[r2SCAN] In3Al2B3P8 [P222, No. 16], +2% (010) biaxial strain: lattice constant a = 5.322 Å, lattice constant b = 5.161 Å, lattice constant c = 11.02 Å, density = 3.723 g/cm³, mean distance to the nearest neighbour = 2.193 Å, shortest distance from P to its first shell of neighbours = 2.026 Å
[r2SCAN] HfNi4Zn2Ge [P4/mmm, No. 123]: lattice constant a = 4.142 Å, lattice constant c = 5.951 Å, density = 10.03 g/cm³, mean distance to the nearest neighbour = 2.514 Å